Crystal; Space group; System; Functional; Remark; Result
orthorhombic La₃In₂; Immm; biaxially strained by -3.6% in the (010) plane, cell otherwise fixed; r²SCAN; -; lowest Γ-point phonon frequency excluding acoustic modes (imaginary reported as negative) -40.20 cm⁻¹
CdWN2; P63mc; -; GGA-PBEsol; -; K0 201 GPa
orthorhombic W₂IrNi; Pmm2; -; r²SCAN; -; "N(E) within ~0.2 eV of EF 0.622 states/eV per atom; ⟨vF⟩ 4.396 10⁵ m/s; unscreened plasma energy averaged over polarisation directions 5.283 eV; direction-averaged ρλ 9.213 10⁻¹⁶ Ω m²"
Ti2PdAl8; P4/mmm; -; SevenNet-0 (machine-learned potential); -; "VRH shear modulus G 22.06 GPa; Young's modulus (Voigt–Reuss–Hill average) 61.75 GPa; stiffness matrix element C11 135.9 GPa; stiffness matrix element C12 74.12 GPa; stiffness matrix element C13 93.55 GPa; stiffness matrix element C33 128.6 GPa"
tetragonal Ca₂LaAgF₈; I4/mmm; -; r²SCAN; -; "a 5.569 Å; c lattice constant 11.31 Å; mass density 4.533 g cm⁻³; average nearest-neighbor distance 2.395 Å"
Zr4TeSe3; I4mm; -; RPA@r2SCAN; -; mixing enthalpy with respect to P4/nmm ZrTe and P4/nmm ZrSe 30.43 meV per atom
tetragonal NiCo₂GeSi₂; P4mm; in the RuCo₂GeSi₂ lattice; HISS; -; theoretical band gap Eg 0.00 eV
cubic BaPt₄Cd; F4̄3m; +2% (001) biaxial strain; GGA-PBEsol; without LO-TO splitting; highest optical phonon frequency at Γ 199 cm⁻¹